r²SCAN gives a neutral O vacancy in Cs8W3TeO16 [Pm] a vacancy-induced change in total magnetic moment of 0.00 μ_B.
r2SCAN+rVV10 predicts that neutral V_S in Sr4Mg2Sb2S3 [#164] has a vacancy-induced change in total magnetic moment of 0.00 μ_B.
r²SCAN gives neutral V_O in NaRuO4 [#88] a vacancy-induced change in total magnetic moment of 0.37 μ_B.
r²SCAN gives neutral V_Fe in Li2Fe3Ir8Al3 [#221] a vacancy-induced change in total magnetic moment of -4.51 μ_B.
r²SCAN gives neutral V_Hf in Hf7O8N4 [#2] a vacancy-induced change in total magnetic moment of 0.00 μ_B.
r²SCAN gives neutral V_N in MnScN [#123] a vacancy-induced change in total magnetic moment of -0.29 μ_B.
r2SCAN+U gives neutral v_O in tetragonal LaVO4 [#141] a vacancy-induced change in total magnetic moment of 2 μ_B.
r²SCAN predicts that a neutral Ta vacancy in Mn3FeTa2N6 [P21] has a vacancy-induced change in total magnetic moment of 1 μ_B.